DFT results

r²SCAN run on Ru (space group P63/mmc), Se on Ru's site at the coherent twin boundary on (10-11) (remark: not checked against measurements) finished: ΔE_seg (smaller-volume site in the fault plane, negative = segregation favored) = -0.877 eV
RPBE on r2SCAN geometries run on cubic rhodium metal (Rh) (space group Fm-3m), Rh vacancy at the (111) coherent twin boundary (remark: not checked against measurements) finished: segregation energy at the site closest to the fault plane (negative = bound) = -0.130 eV
BEEF-vdW on rescaled rev-vdW-DF2 geometries run on silver substituting for a single silicon atom 3.1 Å beneath the nickel-terminated (100) surface of delta-Ni2Si, b < a < c setting (remark: the same calculation in rev-vdW-DF2 missed its lab check on pure metals) finished: segregation energy E_seg with respect to the same type of site at a depth of 3.5 Å (negative if this site is favoured) = 0.02 eV
RPBE on rescaled r2SCAN geometries (VASP) run on cubic aluminum (Al) (space group Fm-3m), Pd replacing Al at the coherent twin interface with (111) twin plane (remark: not checked against measurements) finished: segregation energy at the site closest to the fault plane (negative = bound) = 0.016 eV, E_seg at the most stable site near the fault, negative for binding = -0.020 eV
r²SCAN run on cubic tantalum metal (Ta) (space group Im-3m), C in an interstitial site at the coherent twin boundary with (112) twin plane, with an in-plane translation away from the ideal structure (remark: not checked against measurements; may be too low, as whole planes slid; may not be converged with the cell's size) finished: segregation energy for the most stable site in the planar fault, with negative values meaning binding = -0.563 eV
RPBE on r2SCAN geometries run on W (space group Im-3m), Pt on W's site at the top of the slip by 1/2[11-1] on (112) (remark: not checked against measurements) finished: segregation energy at the site closest to the fault plane (negative = bound) = -1.409 eV
PBEsol on r2SCAN geometries run on tetragonal molybdenum disilicide (MoSi2) (space group I4/mmm), Sc substituting for Mo at the (110) stacking fault, displacement vector 1/4[1-11] (remark: not checked against measurements) finished: segregation energy at the site closest to the fault plane (negative = bound) = -0.437 eV
rev-vdW-DF2 run on single substitutional I impurity in the surface plane of Ti(0001), iodine relaxes away from the ideal site (remark: this method missed its lab check on pure metals; magnetic, but relaxed without spin; metastable, as a structure with a displaced host atom lies lower; reference state: magnetic, but relaxed without spin) finished: segregation energy E_seg with respect to the same type of site at a depth of 4.5 Å (negative if this site is favoured) = -2.57 eV
HSE06 on r2SCAN geometries (VASP) run on SiC (space group P63mc), P on Si's site at the triple Shockley stacking fault (5,3) on (0001), 4H polytype, Zhdanov numbers counted towards the Si face, charge +1 (remark: not checked against measurements; uncertain by about 0.01 eV from the potential step across the fault) finished: energy change on moving the guest from a bulk cubic site on its lower-energy side of the polar fault to the site nearest the fault plane (negative if bound) = 0.165 eV, energy change on moving the guest from a bulk cubic site on its lower-energy side of the polar fault to the lowest-energy site near the fault (negative if bound) = 0.097 eV
PBEsol on r2SCAN geometries run on cubic carbon (C) (space group Fd-3m), Sb replacing C at the coherent twin interface with (111) twin plane, defect charge 0, associated charge carrier included, high-doping limit (remark: not checked against measurements) finished: segregation energy at the site closest to the fault plane (negative = bound) = -0.287 eV
PBEsol on r2SCAN geometries run on hexagonal cadmium sulphide (CdS) (space group P63mc), He on an interstitial site at the deformation-type I2 stacking fault on (0001), in the q = 0 charge state (remark: not checked against measurements) finished: segregation energy for the most stable site in the planar fault, with negative values meaning binding = 0.141 eV, E_seg at the most stable site near the fault, negative for binding = -0.001 eV
RPBE on rescaled rev-vdW-DF2 geometries run on W-substituted CoSi2(110) (one Co replaced in the terminating Co/Si plane) (remark: the same calculation in rev-vdW-DF2 missed its lab check on pure metals; reference state: metastable, as the impurity lies lower away from the site) finished: segregation energy E_seg with respect to the same type of site at a depth of 3.8 Å (negative if this site is favoured) = -0.60 eV
RPBE on rescaled rev-vdW-DF2 geometries run on B in place of one Ti atom 0.6 Å below the Si/Ti-terminated C54-TiSi2(131) surface, axes a < b < c, B relaxes off the site (remark: the same calculation in rev-vdW-DF2 missed its lab check on pure metals; metastable, as a structure with a displaced host atom lies over 1 eV lower; reference state: metastable, as the impurity lies lower away from the site) finished: segregation energy E_seg with respect to the same type of site at a depth of 4.6 Å (negative if this site is favoured) = -0.91 eV
r²SCAN run on cubic boron nitride (BN) (space group F-43m), Ge replacing B at the coherent twin interface with (111) twin plane, rotation twin, q = +1 (remark: not checked against measurements) finished: dopant segregation energy at the site closest to the fault plane, taken from the side of the polar fault with the lower dopant energy, negative values meaning segregation is favored = -0.100 eV, dopant segregation energy at the most favorable site near the fault, taken from the side of the polar fault with the lower dopant energy, negative values meaning segregation is favored = -0.140 eV
RPBE on r2SCAN geometries run on Ag (space group Fm-3m), Os on Ag's site at the coherent twin boundary on (111) (remark: not checked against measurements; this method finds another magnetic state) finished: segregation energy at the site closest to the fault plane (negative = bound) = 0.032 eV, E_seg at the most stable site near the fault, negative for binding = 0.022 eV
RPBE on r2SCAN geometries run on cubic platinum (Pt) (space group Fm-3m), substitutional Bi on the Pt site at the maximum of the generalized stacking fault energy (GSFE) curve for 1/6[11-2] slip on the (111) plane (remark: not checked against measurements) finished: segregation energy at the site closest to the fault plane (negative = bound) = -0.332 eV
r²SCAN run on Mo (space group Im-3m), Te on Mo's site at the top of the slip by 1/2[1-11] on (110) (remark: not checked against measurements; the reference site may not be converged) finished: segregation energy at the site closest to the fault plane (negative = bound) = -1.034 eV, Δγ per 1% of sites (dilute random solution estimate) = -44.7 mJ/m²
r²SCAN run on InAs (space group F-43m), Sn on As's site at the coherent twin boundary on (111), a rotation twin, charge -1 (remark: not checked against measurements) finished: dopant segregation energy at the site closest to the fault plane, taken from the side of the polar fault with the lower dopant energy, negative values meaning segregation is favored = 0.009 eV, dopant segregation energy at the most favorable site near the fault, taken from the side of the polar fault with the lower dopant energy, negative values meaning segregation is favored = 0.005 eV
HSE06 on r2SCAN geometries (VASP) run on cubic gallium antimonide (GaSb) (space group F-43m), Sb vacancy at the antiphase boundary on (110), in the q = +1 charge state (remark: not checked against measurements) finished: segregation energy at the site closest to the fault plane (negative = bound) = -0.840 eV
r²SCAN run on cubic iridium (Ir) (space group Fm-3m), He in an interstitial site at the coherent twin boundary with (111) twin plane (remark: not checked against measurements) finished: segregation energy for the most stable site in the planar fault, with negative values meaning binding = -0.123 eV
PBEsol on r2SCAN geometries run on hexagonal zinc(II) oxide (ZnO) (space group P63mc), N_O at the PSF on the (11-20) plane, 1/2[1-101] translation, in the -1 charge state (remark: not checked against measurements) finished: segregation energy at the site closest to the fault plane (negative = bound) = 0.176 eV, E_seg at the most stable site near the fault, negative for binding = -0.035 eV
r2SCAN+rVV10 on rescaled rev-vdW-DF2 geometries run on Ta_Ni in NiSi2(111) (Si-terminated, site depth 0.7 Å) (remark: the same calculation in rev-vdW-DF2 missed its lab check on pure metals; reference state: a whole plane shifted sideways, so it may depend on the slab's size) finished: segregation energy E_seg with respect to the same type of site at a depth of 3.8 Å (negative if this site is favoured) = -1.20 eV
HSE06 on r2SCAN geometries (VASP) run on cubic gallium(III) phosphide (GaP) (space group F-43m), B substituting for Ga at an intrinsic stacking fault (ISF) on (111), in the q = 0 charge state (remark: not checked against measurements) finished: segregation energy at the site closest to the fault plane (negative = bound) = 0.044 eV, E_seg at the most stable site near the fault, negative for binding = -0.008 eV
r²SCAN run on hexagonal gallium(III) nitride (GaN) (space group P63mc), Se_N at the PSF on the (11-20) plane, 1/2[1-101] translation, in the +1 charge state (remark: not checked against measurements) finished: segregation energy at the site closest to the fault plane (negative = bound) = -0.474 eV
rev-vdW-DF2 run on P_Nb in NbSi2(10-12) (Si-terminated, site depth 1.2 Å), phosphorus relaxes away from the ideal site (remark: this method missed its lab check on pure metals; reference state: metastable, as a structure with a displaced host atom lies lower) finished: segregation energy E_seg with respect to the same type of site at a depth of 4.1 Å (negative if this site is favoured) = -1.86 eV
r²SCAN run on cubic nickel monoaluminide (NiAl) (space group Pm-3m), Al substituting for Ni at the (112) antiphase boundary, displacement vector 1/2[11-1] (remark: not checked against measurements) finished: segregation energy at the site closest to the fault plane (negative = bound) = -1.069 eV
RPBE on r2SCAN geometries run on cubic ruthenium aluminide (RuAl) (space group Pm-3m), Al substituting for Ru at the (112) antiphase boundary, fault vector 1/2[11-1], slid laterally off the ideal configuration (remark: not checked against measurements) finished: segregation energy at the site closest to the fault plane (negative = bound) = -0.700 eV
r2SCAN (VASP) run on cubic silicon (Si) (space group Fd-3m), interstitial gold atom at an extrinsic-type stacking fault lying in the (111) plane, in the q = +1 charge state (remark: not checked against measurements) finished: E_seg at the lowest-energy site in or beside the fault (negative means bound) = -0.153 eV
HSE06 on r2SCAN geometries run on hexagonal indium(III) nitride (InN) (space group P63mc), Ca replacing In at the I1 fault, (0001) plane,, in the q = -1 charge state (remark: not checked against measurements) finished: dopant segregation energy at the site closest to the fault plane, taken from the side of the polar fault with the lower dopant energy, negative values meaning segregation is favored = 0.070 eV, dopant segregation energy at the most favorable site near the fault, taken from the side of the polar fault with the lower dopant energy, negative values meaning segregation is favored = -0.004 eV
PBEsol on r2SCAN geometries run on cubic copper (Cu) (space group Fm-3m), substitutional Au on the Cu site at the maximum of the generalized stacking fault energy (GSFE) curve for 1/2[1-10] slip on the (110) plane (remark: not checked against measurements) finished: segregation energy at the site closest to the fault plane (negative = bound) = 0.011 eV, E_seg at the most stable site near the fault, negative for binding = -0.031 eV
r²SCAN run on AlN (space group P63mc), Ti on Al's site at the inversion domain boundary of the type IDB* on (10-10), charge +1 (remark: not checked against measurements) finished: segregation energy at the site closest to the fault plane (negative = bound) = -0.028 eV, E_seg at the most stable site near the fault, negative for binding = -0.063 eV
r²SCAN run on cubic gold (Au) (space group Fm-3m), Ni replacing Au at the coherent twin interface with (111) twin plane (remark: not checked against measurements) finished: segregation energy at the site closest to the fault plane (negative = bound) = 0.052 eV, E_seg at the most stable site near the fault, negative for binding = 0.027 eV